Simulation summary

| Compound | Space group | System | Functional | Remark | Result |
|---|---|---|---|---|---|
| 4H-SiC | P63mc | B on C's site next to interstitial O, 4H polytype, charge +1, Cs symmetry | r²SCAN | - | bond length r(B–O) in the defect centre 1.382 angstrom; net integrated spin magnetization 0 μB |
| OH-terminated α-cristobalite SiO2(101) bearing 4.9 single Si–OH groups per square nanometer | - | B atom (in BClHO; bonded to O and Cl, and to O of the surface) of the adsorbed product of the step O-BCl2* + H2O → O-BCl(OH)* + HCl (earlier: BCl3 binds at O-H and loses Cl as HCl), coverage 0.61 per nm² | r2SCAN+rVV10 | the product may have lower forms | B–O bond length 1.35 angstrom; B–Cl bond length 1.78 angstrom; B(adsorbate)-O(surface) bond distance 1.34 angstrom; vertical offset Δz from the highest non-H atom of the pre-adsorption surface 0.8 angstrom |